DFT results

We ran BSE on r2SCAN on Y₂O₂(CN₂) in P3̄m1 and found that its C K-edge linear dichroism is 21.20 Mb and its BSE depth of the lowest-energy C K-edge XAS peak below the CBM is 3.1 eV.
When CCl₂F₂ in Fdd2 is calculated with BSE on r2SCAN, the C K-edge linear dichroism is 21.00 Mb and the BSE depth of the lowest-energy C K-edge XAS peak below the CBM is 5.3 eV.
We ran BSE on r2SCAN on Tb2CF2 in P-3m1 and found that its C K-edge linear dichroism is 1.60 Mb and its BSE depth of the lowest-energy C K-edge XAS peak below the CBM is -2.4 eV.
When calcite-type CdCO₃ is calculated with BSE on r2SCAN, the C K-edge linear dichroism is 26.10 Mb and the BSE depth of the lowest-energy C K-edge XAS peak below the CBM is 3.6 eV.